Computed values

Task: estimate the r2SCAN+rVV10 result for RbReO2F4 (P-421m).
Answer: electron mass m* in the basal (ab) plane 26 m_e

Task: estimate the r2SCAN+rVV10 result for KGa2Cl7 (Pna21).
Answer: electron effective mass along c 0.59 m_e, b-axis electron effective mass 0.63 m_e and electron effective mass along a 0.71 m_e

Q: What does r2SCAN+U give for MgMn6Nb4O18 (P3)?
A: The electron mass m* in the basal (ab) plane is 6.2 m_e.

Q: What does r2SCAN+U give for La2CrSbO7 (Imma)?
A: The electron effective mass along c is 0.69 m_e, the b-axis electron effective mass is 0.71 m_e and the electron effective mass along a is 1.4 m_e.